Q: What does PBE give for GeSiO4 (space group Cmmm)?
A: The Θ$_{D}$ (elastic) is 880.8 K.

Task: estimate the PBEsol result for hexagonal In$_{2}$AgCu (space group P$\bar{6}$m2).
Answer: Θ$_{D}$ (elastic) 171.4 K

Q: What does PBEsol give for Al2 Ga1 In1 O6 (space group #164)?
A: The Θ$_{D}$ (elastic) is 639.9 K.

Q: What does MACE-MPA-0 (machine-learned potential) give for tetragonal Nb$_{2}$CuCo (space group P4/mmm)?
A: The Θ$_{D}$ (elastic) is 320.5 K.

Task: estimate the PET-OMat-S+D3(BJ) (machine-learned potential) result for rhombohedral Ga$_{2}$Al$_{2}$BP$_{5}$ (space group R3m).
Answer: Θ$_{D}$ (elastic) 503.3 K

Task: estimate the PBEsol result for orthorhombic Ga$_{3}$PSb$_{2}$ (space group Imm2).
Answer: Θ$_{D}$ (elastic) 296.5 K

Task: estimate the PBEsol result for cubic Ru$_{2}$MnSn (space group Fm$\bar{3}$m) (remark: not the ground state).
Answer: Θ$_{D}$ (elastic) 412.9 K

Q: What does MACE-MPA-0 (machine-learned potential) give for monoclinic In$_{4}$GaAsSb$_{4}$ (space group Cm)?
A: The Θ$_{D}$ (elastic) is 194.2 K.

Q: What does PBE+D3 give for tetragonal Cu$_{2}$InAlTe$_{4}$ (space group I$\bar{4}$)?
A: The Θ$_{D}$ (elastic) is 208.0 K.

Task: estimate the PBE result for monoclinic Sr$_{2}$HfSnO$_{6}$ (space group C2/m).
Answer: Θ$_{D}$ (elastic) 459.4 K

Q: What does PBEsol give for rhombohedral sodium metaantimonite (space group R$\bar{3}$m)?
A: The Θ$_{D}$ (elastic) is 385.3 K.

Task: estimate the PET-OMAD-S (machine-learned potential) result for monoclinic AlGa$_{5}$N$_{6}$ (space group Cm).
Answer: Θ$_{D}$ (elastic) 631.6 K